{"compound": "In2Sn", "space_group": "R-3m", "method": "DFT-r2SCAN", "mean Bader charge (In) [e]": 0.12, "mean Bader charge (Sn) [e]": -0.24}
{"compound": "Ba7Ga4As9", "space_group": "Pmmn", "method": "r²SCAN+rVV10", "mean Bader charge (Ba) [e]": 1.34, "mean Bader charge (Ga) [e]": 0.54, "mean Bader charge (As) [e]": -1.28}
{"compound": "La8RhIn2", "space_group": "C2/m", "method": "DFT-r2SCAN", "mean Bader charge (La) [e]": 0.71, "mean Bader charge (Rh) [e]": -2.13, "mean Bader charge (In) [e]": -1.76}
{"compound": "La6AgIn3", "space_group": "P21/m", "method": "DFT-r2SCAN", "mean Bader charge (La) [e]": 0.93, "mean Bader charge (Ag) [e]": -1.52, "mean Bader charge (In) [e]": -1.36}